Simulation summary

Within r2SCAN, O on S's site next to a vacancy of Mo in 2H-MoS2 (P63/mmc) (2H polytype, at the measured lattice, charge -2, C1 symmetry) (remark: the structure may be metastable in r2SCAN) is found to have a defect bond length d_O-Mo (shortest) of 1.906 Å and a net spin magnetic moment of 0 μB.